{"formula": "Hg2CdZnS4", "sg": "I-42m", "case": "holes", "xc": "r2SCAN+SOC", "remark": "The undoped crystal's own electrons and holes change the coefficient by 10 μV/K or more up to 10¹⁸ per cm³ at 900 K, and the second set's often at heavier doping and lower temperature too. Those values hang on the gap, and on giving electrons and holes the same relaxation time. r2SCAN usually makes a gap too narrow. HSE06 gives these bands a gap of 1.38 eV", "(PF/τ)_max (300 K) [×10¹⁰ W/(m K² s)]": 14, "(PF/τ)_max (600 K) [×10¹⁰ W/(m K² s)]": 42, "(PF/τ)_max (900 K) [×10¹⁰ W/(m K² s)]": 72}
{"formula": "α-lithium aluminate", "sg": "R-3m, No. 166", "case": "holes", "xc": "r2SCAN+SOC", "(PF/τ)_max (300 K) [×10¹⁰ W/(m K² s)]": 28, "(PF/τ)_max (600 K) [×10¹⁰ W/(m K² s)]": 59, "(PF/τ)_max (900 K) [×10¹⁰ W/(m K² s)]": 85}
{"formula": "Ca3Ga2Ge4O14 (calcium gallogermanate)", "sg": "C2, No. 5", "case": "electrons", "xc": "r2SCAN+SOC", "(PF/τ)_max (300 K) [×10¹⁰ W/(m K² s)]": 2.6, "(PF/τ)_max (600 K) [×10¹⁰ W/(m K² s)]": 7.1, "(PF/τ)_max (900 K) [×10¹⁰ W/(m K² s)]": 13}
{"formula": "Ag2CdI4", "sg": "I-42m", "case": "holes", "xc": "HSE06+SOC", "(PF/τ)_max (300 K) [×10¹⁰ W/(m K² s)]": 7.4, "(PF/τ)_max (600 K) [×10¹⁰ W/(m K² s)]": 21, "(PF/τ)_max (900 K) [×10¹⁰ W/(m K² s)]": 36}